DFT results

β-Cu2HgI4 (I-42m) / r²SCAN+rVV10 and r²SCAN / C11 35.2 GPa / C12 24.8 GPa / C13 19.5 GPa / C33 28.4 GPa / C44 12.0 GPa / C66 17.4 GPa
Ga4SrBaO8 (Imm2) / DFT (r2SCAN) / Frohlich constant for electrons 2.45 / electron polaron binding energy Ep 115 meV / electron-polaron mass m_pol 0.60 m₀ / ⟨ħω_LO⟩ 45 meV
GaInSr2S5 (Cmc2_1), electron transport / HSE06 + spin-orbit coupling / (PF/τ)_max (300 K) 6.4 ×10¹⁰ W/(m K² s) / (PF/τ)_max (600 K) 18 ×10¹⁰ W/(m K² s) / (PF/τ)_max (900 K) 32 ×10¹⁰ W/(m K² s)
IrCa3SrO6 (C2) / DFT (r2SCAN) / one-dimensional r.m.s. amplitude of vibration of strontium atoms at 298 K 0.075 Å / one-dimensional r.m.s. amplitude of vibration of calcium atoms at 298 K 0.084 Å / one-dimensional r.m.s. amplitude of vibration of iridium atoms at 298 K 0.058 Å / one-dimensional r.m.s. amplitude of vibration of oxygen atoms at 298 K 0.088 Å
Bi2LuO4Br (P4/mmm), evaluated at temperature T = 300 K / DFT (r2SCAN) / median free path ℓ of the phonons that carry heat 29 nm / median velocity of the phonons responsible for heat conduction 2.0 km s⁻¹ / median relaxation time τ of the heat carriers 14 ps
Pd2GeO6 (C2/m), at 600 K / r²SCAN+rVV10 / lattice component of thermal conductivity (κl) 30 W/(m K) / monoisotopic lattice thermal conductivity 31 W/(m K) / polycrystalline lattice thermal conductivity (100 nm grain size) 19 W/(m K) / thermal diffusivity α (lattice only) 8.9 mm²/s / volumetric heat capacity at constant volume 3.36 MJ/(m³ K) / heat-capacity-weighted mean anharmonic linewidth relative to frequency (%) 1.4
AlPdCsF6 (Pnma), evaluated at temperature T = 300 K / DFT (r2SCAN) / median free path ℓ of the phonons that carry heat 1.4 nm / median velocity of the phonons responsible for heat conduction 1.8 km s⁻¹ / median relaxation time τ of the heat carriers 0.76 ps
Co2BiF9 (C2) / r²SCAN+U / percent a-axis strain at 1% volumetric strain 0.56 / percent change in lattice parameter b per 1% change in volume 0.47 / percent change in lattice parameter c per 1% change in volume -0.03